Calculated properties

Ag₂LiScCl₆ [Fm3̄m, No. 225], under an applied pressure of 1.5 GPa by TASK → orientationally averaged effective hole mass (harmonic average) 1.290 m_0
CrTiCN [Cm, No. 8], (001) in-plane biaxial strain of -0.75% by PBEsol → mean atomic volume 8.9 Å3/atom
Cs2LiVO4 [Cmc21], -2% biaxial strain in the (001) plane by PBEsol → longest Li bond length in the first coordination shell 2.037 angstrom, (001) out-of-plane strain 1.180 %
HfZr3O8 [Pm-3m] by HSE03 → calculated E_g 4.77 eV